DFT results

individual H atom on the (0001) surface of Hf; RPBE (remark: not checked against measurements; the slab's magnetism may be an artefact); adsorption energy from the free atom (negative if bound): -3.265 eV
ordered inverse spinel SnZn2O4 (P4122, no. 91), H interstitial; HSE06 hybrid DFT; distance from the H atom to its nearest neighbour, O (charge +1): 0.98 Å